DFT results

At the r2SCAN on HSE06 geometries level, B on Si's site next to interstitial H in α-quartz SiO2 (space group P3221) (charge -1, spin 1/2, about C1 symmetry, nucleus: O with 2 Si at 1.61 Å, 2.43 Å from the atom with the most spin) (remark: this charge is never the stable one) shows a quadrupole coupling eQVzz/h of ¹⁷O of -5.21 MHz and a net spin on the atom (in its Voronoi cell) of 0.021 electrons.
At the r2SCAN on HSE06 geometries level, interstitial C in α-Al2O3 (space group R-3c) (charge +3, spin 1/2, about C1 symmetry, nucleus: O with 4 Al at 1.85 to 2.01 Å, 2.49 Å from the atom with the most spin) (remark: a lower, rearranged state exists) shows a quadrupole coupling eQVzz/h of ¹⁷O of 2.29 MHz and a net spin on the atom (in its Voronoi cell) of 0.035 electrons.